RPBE on r²SCAN geometries predicts that one impact of a neutral 15 eV Ar atom on Si(100)-2×1 fully covered by F-Si-Si-F dimers (incident along the normal, aimed at a point 0.1 Å from the highest Si atom, on a line that passes 0.59 Å from F 1.5 Å above the top and 0.10 Å from Si at the top, slab at 0 K, at the moment of the greatest force on the projectile) (remark: not checked against measurements; one trajectory, not a mean) has a P.E. w.r.t. the resting slab and a non-interacting projectile of 5.51 eV.